| Crystal | Space group | System | Method | Remark | Result | measured |
|---|---|---|---|---|---|---|
| La2AsSe | P4/mmm | - | r2SCAN | - | lattice parameter along the a axis 4.351 Å; lattice parameter c 6.137 Å; density 6.170 g/cm³; mean NN distance 3.069 Å | - |
| AsCuV | P4/nmm, #129 | - | optB88-vdW | - | density of states N(E) averaged over approximately EF ± 0.4 eV 0.604 states/eV per atom | - |
| LaRhAl5 | P4/mmm | - | HSE06 | doubtful: it includes the strain energy of another functional's geometry | ΔEf -0.68 eV/atom | - |
| BiSb3Te6 | Cm, #8 | - | r²SCAN+D3(BJ) | - | volume 33.9 Å3/atom | - |
| Ag2ZnPbS4 | I-4 | -1% biaxial strain in the (001) plane | PET-OMat-S (machine-learned potential) | without LO-TO splitting | highest-frequency Γ mode without LO–TO splitting 278 cm^-1 | - |
| K2PbSe2O8 | R-3m | -0.8% biaxial strain in the (11-20) plane | MVS | - | calculated bandgap 4.48 eV | - |
| Al2InP2Sb | Imm2, #44 | - | PBEsol | - | lowest zone-center optical phonon frequency (negative if imaginary) 56.73 cm^-1; lattice thermal conductivity at 300 K, averaged over x, y and z 19.12 W/(m K); orientation-averaged phonon thermal conductivity at 300 K for isotopically pure material 19.22 W/(m K) | - |
| Cu2ZnSnS4 | I-4 | +3.6% biaxial strain in the (001) plane | HISS | - | calculated bandgap 1.98 eV | - |
| AlBeInSe3Te | P1, #1 | - | r2SCAN | - | volume 26.0 Å3/atom | - |
| trigonal BaSi2 | - | under uniaxial strain of -0.8% in the [11-20] direction | r2SCAN | - | calculated bandgap 0.00 eV | unstrained BaSi2 (orthorhombic): band gap 1.3 eV (polycrystal, resistivity vs temperature) |
| AsNbNi | P-62m, #189 | - | LDA | - | density of states N(E) averaged over approximately EF ± 0.2 eV 0.628 states/eV per atom | - |
| AuClRb2 | P4/mmm, #123 | - | PET-OMat-S (machine-learned potential) | - | bulk modulus B 14 GPa | - |
| ordered Zn0.5Hg0.5S0.5Se0.5 | Cc, #9 | - | Stillinger-Weber (force field) | - | bulk modulus B 70 GPa | - |
| ScBiS2 | C2/c | - | HSE06 | - | volume 24.6 Å3/atom | - |
| Sr2Au4ZnAgAl4 | C2/m | - | PBEsol | - | ΔEf -0.53 eV/atom | - |
| TiPSe | Immm | - | r²SCAN+SOC | - | volume 16.7 Å3/atom | - |
| AgAl2NaS2Te2 | C2, #5 | - | r2SCAN | - | ⟨ε∞⟩ 5.515; long-wavelength refractive index n∞ averaged over polarisation directions 2.348 | - |
| LaNbO6Sr2 | C2/m, #12 | - | r²SCAN+D3(BJ) | without LO-TO splitting | highest-frequency Γ mode without LO–TO splitting 766 cm^-1 | - |
| LaO4Ta | I4_1/a, #88 | - | HSE06 | - | calculated minimum direct band gap 6.502 eV | - |
| Fe3Si | Fm-3m | -3.6% uniaxial strain along [110], other dimensions held | PBEsol | - | lowest zone-center optical phonon frequency (negative if imaginary) 273.4 cm^-1 | - |
| Cu2GaNi2Zr | Imm2, #44 | -0.5% biaxial strain parallel to (001) | PBEsol | - | lowest zone-center optical phonon frequency (negative if imaginary) 68.59 cm^-1 | - |
| CaGe2Ir2 | I4/mmm, #139 | - | PBEsol | - | lowest zone-center optical phonon frequency (negative if imaginary) 116.3 cm^-1 | - |
| Bi2F8Zn | C2/m, #12 | - | r2SCAN | - | reciprocal of the direction-averaged inverse hole effective mass 1.442 mₑ | - |
| O2SnSr | Pmmn, #59 | - | r²SCAN+D3(BJ) | doubtful: it includes the strain energy of another functional's geometry | ΔEf -2.21 eV/atom | - |
| NiSnF6 | R-3 | - | N12-SX | - | calculated bandgap 5.44 eV | - |
| CuLaMgP2 | P3m1, #156 | - | PBEsol+D3(BJ) | without LO-TO splitting | highest-frequency Γ mode without LO–TO splitting 403 cm^-1 | - |
| Cs2MgPbSe4 | I-42m, #121 | - | PBEsol+D3 | - | bulk modulus B 22 GPa | - |
| BIn2NSb2 | Cm, #8 | - | r2SCAN | - | density of states N(E) averaged over approximately EF ± 0.2 eV 0.159 states/eV per atom | - |
| AlGa2Sb4Sc | C2/m, #12 | - | PBEsol | - | density of states N(E) averaged over approximately EF ± 0.2 eV 0.492 states/eV per atom | - |
| AsCsH2 | Cm, #8 | - | HSE06@PBE | - | calculated bandgap 2.37 eV | - |
| CaO7Ti2Zr | C2, #5 | - | r2SCAN | - | calculated minimum direct band gap 4.323 eV | - |
| Lu2MgN | P6_3/mmc, #194 | - | HSE06 | - | calculated bandgap 0.00 eV | - |